Crystal; Space group; System; Functional; Remark; Result; measured
rhombohedral indium aluminum oxide InAlO3(11-20) surface; R3m; film thickness 6.6 Å; r²SCAN; doubtful: it includes the strain energy of another functional's geometry; surface energy 1.46 J/m²; -
orthorhombic ordered GaP0.5As0.25Sb0.25; Amm2; Ge at the As position, 1/4 substitution; LDA; doubtful: it includes the strain energy of another functional's geometry; substitution energy 0.86 eV; -
maldonite (Au2Bi); -; neutral Au on the Bi site, 24-site supercell, μ_Bi at the Bi-rich limit; PET-OMat-S (machine-learned potential); -; formation energy 0.80 eV; -
monoclinic ordered AlSb0.4P0.4As0.2; C2; -; MACE-MPA-0 (machine-learned potential); -; "shear modulus (Hill average) 34.52 GPa; Young's modulus (Hill average) 89.47 GPa; highest zone-centre vibration of the computed cell 384.9 cm⁻¹; energy of mixing from Al5P4As and Al5Sb4As in the I-4 structure 26.47 meV/atom"; -
TaNbN2; Pc; -; r²SCAN; -; formation energy -1.33 eV per atom; -
intermetallic Ni2In3; -; (0001) film, approximately 10 Å thick, with Ge on the outermost In sites; LDA; -; work function 4.93 eV; -
hexagonal lanthanum chloride; P6_3/m; -; GGA-PBEsol; -; formation energy -2.50 eV per atom; formation enthalpy = -1071.1 kJ/mol (298.15 K)
monoclinic BiSb3Te6; Cm; -; MACE-MPA-0+D3(BJ) (machine-learned potential); -; volume 32.2 Å³ per atom; -